{"compound": "thallium barium rhenium nitride TlBa2ReN4", "space_group": "P21/m, monoclinic", "method": "DFT-r2SCAN", "mean Bader charge (Tl) [e]": 0.51, "mean Bader charge (Ba) [e]": 1.49, "mean Bader charge (Re) [e]": 2.18, "mean Bader charge (N) [e]": -1.42}
{"compound": "LaYPt10 intermetallic", "space_group": "Pmmm, orthorhombic", "method": "DFT-r2SCAN", "mean Bader charge (La) [e]": 1.80, "mean Bader charge (Y) [e]": 1.98, "mean Bader charge (Pt) [e]": -0.38}
{"compound": "Ca2Cu2ZrS5", "space_group": "C2/m", "method": "DFT-r2SCAN", "mean Bader charge (Ca) [e]": 1.54, "mean Bader charge (Cu) [e]": 0.47, "mean Bader charge (Zr) [e]": 2.15, "mean Bader charge (S) [e]": -1.23}
{"compound": "NiP2O7", "space_group": "P21, monoclinic", "method": "r2SCAN+U", "mean Bader charge (Ni) [e]": 1.70, "mean Bader charge (P) [e]": 3.87, "mean Bader charge (O) [e]": -1.35}
{"compound": "barium strontium manganese sulfide BaSrMnS3", "space_group": "Pnma, orthorhombic", "method": "r2SCAN+rVV10", "mean Bader charge (Ba) [e]": 1.45, "mean Bader charge (Sr) [e]": 1.54, "mean Bader charge (Mn) [e]": 1.13, "mean Bader charge (S) [e]": -1.37}
{"compound": "calcium iron germanide Ca2FeGe2", "space_group": "C2/m, monoclinic", "method": "DFT-r2SCAN", "mean Bader charge (Ca) [e]": 1.35, "mean Bader charge (Fe) [e]": 0.00, "mean Bader charge (Ge) [e]": -1.35}
{"compound": "Sc5Mg2Ni2Au intermetallic", "space_group": "P4/mbm, tetragonal", "method": "DFT-r2SCAN", "mean Bader charge (Sc) [e]": 1.36, "mean Bader charge (Mg) [e]": 0.62, "mean Bader charge (Ni) [e]": -2.85, "mean Bader charge (Au) [e]": -2.35}
{"compound": "CaMg2Cu9 intermetallic", "space_group": "P63/mmc, hexagonal", "method": "DFT-r2SCAN", "mean Bader charge (Ca) [e]": 1.38, "mean Bader charge (Mg) [e]": 1.55, "mean Bader charge (Cu) [e]": -0.50}